Simulation summary

a-SiCN:H with 21 at.% H (modeled as Si46N32C26H28), one HF molecule; transition-state theory on r²SCAN on r²SCAN+rVV10 geometries (remark: not checked against measurements; the glass is a bond-switching model; for the intact gas, which may also react with the glass; may be too low, as a cell with no path isn't counted; uncertain by an order of magnitude or more; a real film may be far more permeable; in some cells the gas reacts beyond the saddle, or one of the path's saddles is unconfirmed, so the barrier may be too low); common logarithm of the infinite-dilution permeability in mol m⁻¹ s⁻¹ Pa⁻¹ at T = 200 °C (median of 3 supercells): -20.4; common logarithm of the infinite-dilution permeability in mol m⁻¹ s⁻¹ Pa⁻¹ at T = 400 °C (median of 3 supercells): -18.7